First-principles data

We ran r²SCAN+rVV10 on RbAl6O2N5 (space group P-4m2) and found that its D_calc is 3.65 g/cm3, its E_hull (compound itself excluded from the hull) is 82 meV atom⁻¹ and its E_coh is 5.71 eV per atom.
We ran r2SCAN on Ta3VNi2 (space group Fmm2, no. 42) and found that its volume per atom is 14.9 Å^3/atom.
When Cu2GeSeS2 (space group Imm2, no. 44) is calculated with HSE06, the calculated minimum direct band gap is 0.75 eV, the calculated energy gap including spin-orbit interaction is 0.75 eV, the D_calc is 4.81 g/cm3 and the E_hull (compound itself excluded from the hull) is -10 meV atom⁻¹.
We ran HSE06 with spin-orbit coupling on BeTe (space group P4_2/mnm, no. 136) and found that its difference between the direct and fundamental band gaps (HSE06+SOC) is 0.27 eV and its Eg(HSE06) − Eg(HSE06+SOC) is 0.31 eV.
We ran r2SCAN on ScZr2Au2 (space group I4/mmm, no. 139) and found that its D_calc is 10.10 g/cm3, its E_hull (compound itself excluded from the hull) is 17 meV atom⁻¹, its E_coh is 5.05 eV per atom and its N(EF) is 0.75 per eV per atom.
When Y8Co4PdSi4I7 (space group R3m, no. 160) is calculated with r²SCANh, the volume per atom is 28.1 Å^3/atom.
We ran r2SCAN on Mg3Ga2Te4O18 (space group R32, no. 155) and found that its formation energy from the elements is -1.72 eV per atom.
When ThCuAsO (space group P4/nmm, no. 129) is calculated with r2SCAN, the calculated electronic band gap is 0.00 eV.
When Co3SeS5 (space group P2_1, no. 4) is calculated with r2SCAN, the highest magnetic moment on any atom is 1.18 Bohr magnetons, the μ0M is 0.27 T, the absolute value of the spin polarization at EF is 100 % and the ferromagnetic stabilization energy relative to the lowest competing magnetic order is 34 meV per magnetic atom.
We ran r2SCAN on the nitrogen interstitial (N_i) in Ti3Si2 (space group P4/mbm, no. 127) and found that its Eb of one added N atom is 2.75 eV, its volume occupied by a single inserted N atom is 2.6 Å³ and its change in total cell magnetisation on addition of one nitrogen atom is 0.00 Bohr magnetons.
We ran r²SCAN+rVV10 on LiAgAl2Se4 (space group I-4) and found that its D_calc is 4.27 g/cm3, its E_hull (compound itself excluded from the hull) is -2 meV atom⁻¹ and its E_coh is 3.87 eV per atom.
We ran r²SCAN+U, scaled to measurement on MgHfBr6 (space group P-31c) and found that its Eem(Mn²⁺) from r²SCAN+U is 1.90 eV.
We ran r2SCAN on NiP (710) (space group Cmc2_1, no. 36) (NSP calculation) and found that its electron work function is 5.23 eV.
We ran r²SCAN+U+rVV10 on MnSi2O6 (space group P-1, no. 2) and found that its volume per atom is 11.6 Å^3/atom.
When Mg2AsBr (space group I-42d, no. 122) is calculated with r2SCAN, the volume per atom is 28.4 Å^3/atom.
When BaLa12Sn2MoO24 (space group P-1, no. 2) is calculated with r2SCAN, the D_calc is 5.99 g/cm3, the E_hull (compound itself excluded from the hull) is 120 meV atom⁻¹ and the E_coh is 6.45 eV per atom.
When Zr3In (221) (space group Pm-3n, no. 223) is calculated with r2SCAN, the electron work function is 3.71 eV.
We ran r2SCAN on LiCo3O6 (space group C2/m, no. 12) and found that its formation energy from the elements is -1.35 eV per atom.
We ran HSE06 on Li25Zr12CN23 (space group Cm) and found that its calculated energy gap including spin-orbit interaction is 2.43 eV.
When KBaSrLaTi4O12 (space group Pmm2, no. 25) is calculated with HSE06, the calculated electronic band gap is 3.51 eV.
We ran HSE06 on Gd16MnSi7O40 (space group P1, no. 1) and found that its calculated energy gap including spin-orbit interaction is 2.88 eV.
When Cu6SnSi2S9 (space group Cc, no. 9) is calculated with r2SCAN, the formation energy from the elements is -0.50 eV per atom.
We ran r2SCAN on NaCu3Hf2O6 (space group C2/m) and found that its magnetization M is 0.00 μ_B/atom.
We ran r2SCAN on TiMnSi2 (space group Pbam, no. 55) and found that its formation energy from the elements is -0.58 eV per atom.
When Ba3Be2Si2 (space group R-3m, no. 166) is calculated with rev-vdW-DF2, the formation energy from the elements is -0.21 eV per atom.
We ran r²SCAN+rVV10 on Y5GaTe4 (space group P-1, no. 2) and found that its modulus of rigidity (G) is 37 GPa and its Young's modulus E is 94 GPa.
When Ag24(AsO4)7(PO4) (space group R3) is calculated with HSE06, the calculated electronic band gap is 1.46 eV.
When PbMgCl6 (0001) (space group P-31c, no. 163) is calculated with r2SCAN, the valence band maximum below the vacuum level is 8.56 eV.
We ran r²SCAN+rVV10 on MgF2 (space group Pnma, no. 62) and found that its ⟨γ⟩_Wulff is 0.81 J m-2, its Wulff area fraction of the main facet family is 29 %, its equilibrium crystal shape (ECS) flatness is 1.15, its elongation of the equilibrium crystal shape is 1.14, its equilibrium morphology sphericity is 0.94 and its formation energy E_f of 5 nm NPs is -3.735 eV per atom.
When Rh3InBi2 (space group P6/mmm, no. 191) is calculated with r²SCAN+rVV10, the D_calc is 11.32 g/cm3, the E_hull (compound itself excluded from the hull) is 142 meV atom⁻¹, the E_coh is 4.37 eV per atom and the N(EF) is 0.37 per eV per atom.
We ran r2SCAN on Li2W2O7 (space group P-1, no. 2) and found that its magnetization M is 0.00 μ_B/atom.
When La2Pt6Si (space group P4mm, no. 99) is calculated with LDA, the magnetization M is 0.00 μ_B/atom.